Calculated properties

one added water molecule (whole or as two hydroxyls) in amorphous In2O3
functional: HISS
remark: a learned potential made the glass; not checked against measurements, and a related check on crystals missed
standard deviation over sites beside voids of the energy as two hydroxyls less that as the whole molecule: 0.32 eV

one added water molecule (whole or as two hydroxyls) in amorphous In-Ga oxide (In:Ga = 1:2)
functional: DFT (r2SCAN)
remark: a learned potential made the glass; not checked against measurements, and a related check on crystals missed
standard deviation over sites beside voids of the energy as two hydroxyls less that as the whole molecule: 0.52 eV

one extra H2O molecule (intact or dissociated into two OH groups) in amorphous In-Ga-Zn-O (In:Ga:Zn = 4:1:1)
functional: DD-PBE0
remark: a learned potential made the glass; not checked against measurements, and a related check on crystals missed
standard deviation over sites beside voids of the energy as two hydroxyls less that as the whole molecule: 0.35 eV

one added water molecule (whole or as two hydroxyls) in amorphous In-Zn oxide (In:Zn = 1:5)
functional: hybrid DFT (HSE06)
remark: a learned potential made the glass; not checked against measurements, and a related check on crystals missed
standard deviation over sites beside voids of the energy as two hydroxyls less that as the whole molecule: 0.13 eV